Simulation summary

pristine p(2×2)-reconstructed Ge(100) with buckled dimers, surface Ge atom (bonded to 3 Ge, and to N of the adsorbate; 0.5 Å below the adsorbate-free surface's top heavy atom; one of 2 alike) beside the adsorbed product of the step Zr(NMe2)4 → Zr(NMe2)3* + NMe2*, adsorption density 0.78 nm⁻² | PBEsol ΔSCF on r2SCAN+rVV10 geometries (remark: its lab check passed, but had no case like this; a 3p hole stands in for the 3d one; the product may have lower forms) | Ge 3d5/2 BE (vs. E_vac of the adsorbate-free surface, one-point calibration to experiment) 33.92 eV | Ge 3d5/2 binding energy shift relative to the substrate peak 0.10 eV